DFT results

Compound & Symmetry & System & Method & Remark & Result \\
\hline
BaAgIrF$_6$ & P312 & - & r2SCAN & signs depend on the cell's orientation & second-order non-linear optical coefficient d22 -0.27 pm/V \\
Sr$_2$GaGeN & P2$_1$/m & - & r2SCAN & - & frequency of the highest polar LO mode 666 cm⁻¹ \\
ScNi$_4$Cd & F$\bar{4}$3m & - & r2SCAN & - & energy of the highest-frequency phonon mode 42 meV \\
MgCoCr$_4$O$_8$ & F$\bar{4}$3m & - & r2SCAN+U and HSE06 & - & square of the largest thickness-shear coupling factor k 0.2 %; maximum e$_{31}$,f of a clamped film 0.14 C/m2; energy harvesting figure of merit in the optimum orientation 0.24 GPa \\
zinc-blende gallium(III) antimonide & F$\bar{4}$3m & Sb(3d5/2) photoemission peak & HSE06 & - & core-level binding energy referenced to the VBM 525.01 eV \\
CaFe2O4-type BaLa$_2$O$_4$ & - & conduction-band electrons & HSE06 with spin–orbit coupling & - & thermopower S with 1e+18 carriers/cm³ at 300 K -471 uV/K; thermopower S with 1e+19 carriers/cm³ at 300 K -276 uV/K; thermopower S with 1e+20 carriers/cm³ at 300 K -110 uV/K; thermopower S with 1e+21 carriers/cm³ at 300 K -23 uV/K \\
PdP3O9 & P-1 & at 600 K & r2SCAN & - & κ$_L$ along a 2.1 W/(m K); κ$_L$,b 2.2 W/(m K); c-axis phonon thermal conductivity k$_{ph}$ 2.6 W/(m K) \\
Ba$_3$In$_2$O$_6$ & I4/mmm & - & r2SCAN with spin–orbit coupling & - & relaxation-time-normalized electrical conductivity of the undoped crystal at 900 K 0.0017 ×10¹⁸ per Ω m s \\